First-principles data

Q: What does r²SCAN give for Li4CuCl5 [P4/nmm]?
A: The volume is 17.6 Å3/atom.

Task: estimate the PBE result for Sr2RhH5 [P4/nmm].
Answer: theoretical direct band gap 0.64 eV